Simulation summary

| Formula | Space group | System | Theory | Result |
|---|---|---|---|---|
| rhenium platinum oxide RePt3O6 | #65 | on the lattice of MnPt3O6 | r²SCAN | D(E) averaged from about 0.2 eV below to about 0.2 eV above E_F 0.493 states/eV per atom |
| CuCaAlSe3 | Cm | - | r²SCAN | heat of formation -1.13 eV atom⁻¹ |